Simulation summary

## InAuSb2 (space group P-4m2)
SevenNet-l3i5 (machine-learned potential) results
elastic constant C11: 55.99 GPa
elastic constant C12: 31.87 GPa
elastic constant C13: 36.40 GPa
elastic constant C33: 36.56 GPa
elastic constant C44: -64.58 GPa

## lutetium yttrium oxide (LuYO₃) (space group P3m1)
PBE0@PBE results
calculated band gap: 6.66 eV